formula & case & method & remark & log10 of the reaction probability per collision from the gas (300 °C, if the layer doesn't block it) \\
\hline
CH$_{3}$CH(CH$_{3}$)OH(ads) → CH$_{3}$CH(CH$_{2}$)OH(ads) + H(ads) on acetylacetonate-covered Ir(111) (3.1 ligands/nm²) & 1.61 nm² cell, acac: acetylacetonate & harmonic transition-state theory on RPBE//rev-vdW-DF2 & the layer has a lower arrangement that the search missed; the layer rearranges into a higher form than its reference, and a lower one may exist; the search may have missed a lower arrangement of the layer; may be too fast, as any rise to the separated fragments isn't counted & -30.3 \\